DFT results

substitutional Cl on the O site in amorphous Ga-Zn-O (Ga:Zn = 5:1), in place of an O atom that had three Ga nearest neighbors at 1.85, 1.85 and 1.89 Å
functional: DFT-r2SCAN
remark: a learned potential made the glass; not checked against measurements; one site in one model; a lower form of another sort isn't counted
Fermi level, counted upwards from the conduction band minimum, at which the ion takes two electrons and parts into a neutral O vacancy and a distant ion (charge +1): -0.33 eV

F occupying the oxygen site in amorphous 3:1:1 In-Ga-Zn oxide, site-averaged
functional: DFT-r2SCAN
remark: a learned potential made the glass; not checked against measurements; the sites that gave a value needn't be typical; some of the neutral vacancies are shallow in r2SCAN, and may ionise in a larger cell
Fermi level, counted upwards from the conduction band minimum, at which the ion takes two electrons and parts into a neutral O vacancy and a distant ion (charge +1): 1.01 eV

substitutional F on the O site in amorphous In-Zn-O (In:Zn = 1:5), site-averaged
functional: DD-PBE0
remark: a learned potential made the glass; not checked against measurements; the sites that gave a value needn't be typical; some of the neutral vacancies are shallow in r2SCAN, and may ionise in a larger cell
Fermi level, counted upwards from the conduction band minimum, at which the ion takes two electrons and parts into a neutral O vacancy and a distant ion (charge +1): 0.52 eV

F_O defect in amorphous InGaZnO4 with a low mass density of 5.53 g cm⁻³, oxygen position formerly bound to one zinc (1.98 Å) and three indium atoms (2.15, 2.40, 2.40 Å)
functional: DFT-HSE06
remark: a learned potential made the glass; not checked against measurements; one site in one model
Fermi level, counted upwards from the conduction band minimum, at which the ion takes two electrons and parts into a neutral O vacancy and a distant ion (charge +1): 0.43 eV

substitutional Cl on the O site in amorphous In-Ga-O (In:Ga = 1:2), site-averaged
functional: HSE06 (relaxed in HSE06)
remark: a learned potential made the glass; not checked against measurements
Fermi level, counted upwards from the conduction band minimum, at which the ion takes two electrons and parts into a neutral O vacancy and a distant ion (charge +1): 0.44 eV

F occupying the oxygen site in amorphous 2:1:1 In-Ga-Zn oxide, 4-fold O site, pre-defect distances 1.99/2.02 Å to Zn and 2.15/2.17 Å to In
functional: HSE06 (relaxed in HSE06)
remark: a learned potential made the glass; not checked against measurements; one site in one model
Fermi level, counted upwards from the conduction band minimum, at which the ion takes two electrons and parts into a neutral O vacancy and a distant ion (charge +1): 0.69 eV

Cl occupying the oxygen site in amorphous 5:1:6 In-Ga-Zn oxide, in place of an O atom that had three In nearest neighbors at 2.14, 2.20 and 2.21 Å
functional: DFT-r2SCAN
remark: a learned potential made the glass; not checked against measurements; one site in one model; includes a lasting rearrangement of the glass
Fermi level, counted upwards from the conduction band minimum, at which the ion takes two electrons and parts into a neutral O vacancy and a distant ion (charge +1): 0.67 eV

F occupying the oxygen site in amorphous 3:2:1 In-Ga-Zn oxide, threefold O site in the pristine host, with Ga at 1.82 Å, Zn at 1.88 Å and In at 2.14 Å
functional: DD-PBE0
remark: a learned potential made the glass; not checked against measurements; one site in one model
Fermi level, counted upwards from the conduction band minimum, at which the ion takes two electrons and parts into a neutral O vacancy and a distant ion (charge +1): 0.18 eV

F on O's site in amorphous In-Ga oxide (In:Ga = 3:1), mean over sites
functional: HISS
remark: a learned potential made the glass; not checked against measurements; the sites that gave a value needn't be typical; some of the neutral vacancies are shallow in r2SCAN, and may ionise in a larger cell
Fermi level, counted upwards from the conduction band minimum, at which the ion takes two electrons and parts into a neutral O vacancy and a distant ion (charge +1): 0.65 eV

substitutional Cl on the O site in amorphous In-Ga-O (In:Ga = 2:1), O site with Ga–O bonds of 1.85 and 2.23 Å and In–O bonds of 2.17 and 2.18 Å before substitution
functional: DD-PBE0
remark: a learned potential made the glass; not checked against measurements; one site in one model
Fermi level, counted upwards from the conduction band minimum, at which the ion takes two electrons and parts into a neutral O vacancy and a distant ion (charge +1): 0.18 eV

F occupying the oxygen site in a-In2O3, in place of an O atom that had three In nearest neighbors at 2.09, 2.10 and 2.17 Å
functional: DD-PBE0
remark: a learned potential made the glass; not checked against measurements; one site in one model
Fermi level, counted upwards from the conduction band minimum, at which the ion takes two electrons and parts into a neutral O vacancy and a distant ion (charge +1): 1.01 eV

F occupying the oxygen site in amorphous 3:1:2 In-Ga-Zn oxide, at an O position whose bonds to In were 2.10, 2.18, 2.21 and 2.27 Å long before the defect was created
functional: DD-PBE0
remark: a learned potential made the glass; not checked against measurements; one site in one model
Fermi level, counted upwards from the conduction band minimum, at which the ion takes two electrons and parts into a neutral O vacancy and a distant ion (charge +1): 0.47 eV

Cl occupying the oxygen site in amorphous 1:1:4 In-Ga-Zn oxide, O site originally coordinated by two Ga at 1.85 and 1.85 Å and one Zn at 1.92 Å
functional: HSE06 (relaxed in HSE06)
remark: a learned potential made the glass; not checked against measurements; one site in one model
Fermi level, counted upwards from the conduction band minimum, at which the ion takes two electrons and parts into a neutral O vacancy and a distant ion (charge +1): 0.11 eV

F occupying the oxygen site in amorphous 1:1:2 In-Ga-Zn oxide, O site originally coordinated by two Ga at 1.86 and 1.88 Å and one Zn at 1.99 Å
functional: DFT-r2SCAN
remark: a learned potential made the glass; not checked against measurements; one site in one model
Fermi level, counted upwards from the conduction band minimum, at which the ion takes two electrons and parts into a neutral O vacancy and a distant ion (charge +1): 0.74 eV

F occupying the oxygen site in amorphous 1:4:1 In-Ga-Zn oxide, in place of an O atom that had three Ga nearest neighbors at 1.83, 1.92 and 2.15 Å
functional: HISS
remark: a learned potential made the glass; not checked against measurements; one site in one model
Fermi level, counted upwards from the conduction band minimum, at which the ion takes two electrons and parts into a neutral O vacancy and a distant ion (charge +1): -0.18 eV

F on O's site in amorphous In-Ga-Zn oxide (In:Ga:Zn = 2:1:2), at an O site originally bonded to Ga at 1.78 Å, Ga at 1.91 Å, In at 2.15 Å
functional: DD-PBE0
remark: a learned potential made the glass; not checked against measurements; one site in one model
Fermi level, counted upwards from the conduction band minimum, at which the ion takes two electrons and parts into a neutral O vacancy and a distant ion (charge +1): 0.32 eV

substitutional Cl on the O site in amorphous In-Ga-O (In:Ga = 1:1), site-averaged
functional: DFT-HSE06
remark: a learned potential made the glass; not checked against measurements; the sites that gave a value needn't be typical
Fermi level, counted upwards from the conduction band minimum, at which the ion takes two electrons and parts into a neutral O vacancy and a distant ion (charge +1): 0.67 eV

substitutional F on the O site in amorphous In-Zn-O (In:Zn = 5:1), 4-fold O site, pre-defect distances 1.97/2.01 Å to Zn and 2.16/2.18 Å to In
functional: HSE06 (relaxed in HSE06)
remark: a learned potential made the glass; not checked against measurements; one site in one model
Fermi level, counted upwards from the conduction band minimum, at which the ion takes two electrons and parts into a neutral O vacancy and a distant ion (charge +1): 1.25 eV

F occupying the oxygen site in amorphous 2:3:1 In-Ga-Zn oxide, O site originally coordinated by Ga (1.83 Å) and two In (2.01 and 2.33 Å)
functional: DD-PBE0
remark: a learned potential made the glass; not checked against measurements; one site in one model
Fermi level, counted upwards from the conduction band minimum, at which the ion takes two electrons and parts into a neutral O vacancy and a distant ion (charge +1): -0.57 eV

F occupying the oxygen site in amorphous 4:1:1 In-Ga-Zn oxide, oxygen position formerly bound to one zinc (1.96 Å) and three indium atoms (2.09, 2.14, 2.20 Å)
functional: HSE06 (relaxed in HSE06)
remark: a learned potential made the glass; not checked against measurements; one site in one model
Fermi level, counted upwards from the conduction band minimum, at which the ion takes two electrons and parts into a neutral O vacancy and a distant ion (charge +1): 0.81 eV

F on O's site in amorphous Ga2O3, at an O site originally bonded to Ga at 1.83 Å, Ga at 1.91 Å, Ga at 1.92 Å
functional: HSE06 (relaxed in HSE06)
remark: a learned potential made the glass; not checked against measurements; one site in one model
Fermi level, counted upwards from the conduction band minimum, at which the ion takes two electrons and parts into a neutral O vacancy and a distant ion (charge +1): -0.29 eV